| crystal | symmetry | functional | remark | energy of mixing from BaCaTi2O6 and SrCaTi2O6 in the P4/mmm structure [meV/atom] |
|---|---|---|---|---|
| Ti4Ca2SrBaO12 | I4/mmm | PBEsol | doubtful: it includes the strain energy of another functional's geometry | 2.323 |